Calculated properties

Crystal; Theory; Spin polarisation of the current, negative for the minority spin [%]; Lowest plasma frequency of any direction [eV]; Highest plasma frequency of any direction [eV]; Resistivity times mean free path [10⁻¹⁶ Ω m²]; Resistivity times mean free path, along the best axis [10⁻¹⁶ Ω m²]; Resistivity times mean free path, along the worst axis [10⁻¹⁶ Ω m²]
A15 Nb3Sb; r²SCAN; 0.00; 2.37; 2.37; 32.0; 32.0; 32.0